{"compound": "single Ta adatom on clean Ge(100)-p(2×2) with buckled dimers", "method": "rev-vdW-DF2", "remark": "the same calculation in r2SCAN+rVV10 missed its lab check on metal adatoms; it lies within the top layers, so is no ordinary adatom", "atomic adsorption energy with respect to the isolated atom (negative means binding) [eV]": -6.523}
{"compound": "Pb_1 on Os(0001)", "method": "RPBE", "remark": "the same calculation in r2SCAN+rVV10 missed its lab check on metal adatoms", "atomic adsorption energy with respect to the isolated atom (negative means binding) [eV]": -3.714}
{"compound": "isolated Ag adatom on Cu(110) under 3% biaxial compressive strain", "method": "r2SCAN+rVV10", "remark": "this method missed its lab check on metal adatoms", "atomic adsorption energy with respect to the isolated atom (negative means binding) [eV]": -3.036}
{"compound": "W_1 on Nb(100)", "method": "GGA-PBEsol", "remark": "the same calculation in r2SCAN+rVV10 missed its lab check on metal adatoms", "atomic adsorption energy with respect to the isolated atom (negative means binding) [eV]": -8.402}
{"compound": "N adatom on bare MgO(100)", "method": "rev-vdW-DF2", "remark": "not checked against measurements", "atomic adsorption energy with respect to the isolated atom (negative means binding) [eV]": -1.189}
{"compound": "Mg adatom on bare AlN(10-10)", "method": "rev-vdW-DF2", "remark": "the same calculation in r2SCAN+rVV10 missed its lab check on metal adatoms", "atomic adsorption energy with respect to the isolated atom (negative means binding) [eV]": -1.324}
{"compound": "isolated Ti adatom on Rh(111) under 3% biaxial compressive strain", "method": "GGA-PBEsol", "remark": "the same calculation in r2SCAN+rVV10 missed its lab check on metal adatoms", "atomic adsorption energy with respect to the isolated atom (negative means binding) [eV]": -6.895}
{"compound": "isolated Na adatom on TiN(111) with O adsorbed at full coverage on the would-be N sites of the next layer", "method": "RPBE", "remark": "the same calculation in r2SCAN+rVV10 missed its lab check on metal adatoms; an idealized termination", "atomic adsorption energy with respect to the isolated atom (negative means binding) [eV]": -2.554}
{"compound": "W adatom on bare NiAl(110)", "method": "r2SCAN+rVV10", "remark": "this method missed its lab check on metal adatoms", "atomic adsorption energy with respect to the isolated atom (negative means binding) [eV]": -4.213}
{"compound": "Sb_1 on Ag(100)", "method": "r2SCAN+rVV10", "remark": "not checked against measurements", "atomic adsorption energy with respect to the isolated atom (negative means binding) [eV]": -3.211}
{"compound": "a single Cu adatom on Al(111) with Zr in a quarter of its top layer", "method": "r2SCAN+rVV10", "remark": "this method missed its lab check on metal adatoms; the adatom is metastable, as it's lower once it enters or rearranges the surface; the added element's arrangement is assumed", "atomic adsorption energy with respect to the isolated atom (negative means binding) [eV]": -3.044}
{"compound": "single Ga atom adsorbed on monolayer WS2", "method": "HSE06+D3(BJ)//r2SCAN+rVV10", "remark": "the same calculation in r2SCAN+rVV10 missed its lab check on metal adatoms", "atomic adsorption energy with respect to the isolated atom (negative means binding) [eV]": -1.105}
{"compound": "C_1 on Pd(100)", "method": "GGA-PBEsol", "remark": "not checked against measurements", "atomic adsorption energy with respect to the isolated atom (negative means binding) [eV]": -8.758}
{"compound": "a single Cr adatom on Si(100)-(2×1), with one H on each dimer atom", "method": "HSE06+D3(BJ)//r2SCAN+rVV10", "remark": "the same calculation in r2SCAN+rVV10 missed its lab check on metal adatoms; the adatom is metastable, as it's lower once it enters or rearranges the surface; it lies within the top layers, so is no ordinary adatom; may depend on the cell and k-mesh", "atomic adsorption energy with respect to the isolated atom (negative means binding) [eV]": -1.519}
{"compound": "a single Cu adatom on Re(0001)", "method": "GGA-PBEsol", "remark": "the same calculation in r2SCAN+rVV10 missed its lab check on metal adatoms", "atomic adsorption energy with respect to the isolated atom (negative means binding) [eV]": -3.707}
{"compound": "P_1 on Ru(0001)", "method": "r2SCAN+rVV10", "remark": "not checked against measurements", "atomic adsorption energy with respect to the isolated atom (negative means binding) [eV]": -5.797}